First-principles data

DFT (r2SCAN) run on LiBiPt2O4 [P4/nmm], temperature: 300 finished: maximum directional lattice thermal conductivity at 300 K from the Boltzmann transport equation with r2SCAN = 15.14 W/m-K, lowest principal lattice thermal conductivity at 300 K from the phonon Boltzmann equation with r2SCAN force constants = 6.32 W/m-K, ratio of largest to smallest principal lattice thermal conductivity at 300 K from the phonon Boltzmann equation at the r²SCAN level = 2.40, lattice contribution to the thermal conductivity at 300 K (directional average, single isotope per element, r2SCAN + BTE) = 12.32 W/m-K, r2SCAN BTE mode-averaged phonon linewidth normalized by frequency at 300 K = 0.8 %, Wigner coherence term as a fraction of the total lattice thermal conductivity at 300 K (r2SCAN, Boltzmann transport) = 1 %
hybrid DFT (HSE06) run on AgMgInTe3 [Cm] finished: computed direct band gap = 1.24 eV
r2SCAN with spin-orbit coupling run on K3TlCl4 [Pm-3m] finished: valley splitting at the valence band maximum (r2SCAN) = 0.000 meV
vdW-DF-cx run on Li2BaGeS4 [I-42m] finished: magnetic moment = 0.0 Bohr magnetons per atom
r2SCAN+rVV10, from the optical spectrum run on NaBaRh4As4 [Cmmm] finished: plasma frequency ω_p of the free electrons = 3.28 eV
DFT (r2SCAN) run on Lu2PI2 [P-3m1] finished: line resistivity at 8 nm linewidth and 300 K (square cross-section, r2SCAN) = 39.5 μΩ cm
DFT (r2SCAN) run on aluminium oxyfluoride [Pmn2_1] finished: ΔE_f = -3.5 eV per atom
r2SCAN+D4 run on SbOCl [Ama2] finished: density = 4.13 g/cc; vs measured: SbOCl (P21/c): density = 4.36 g/cm³ (single crystal, X-ray density from cell, X-ray diffraction)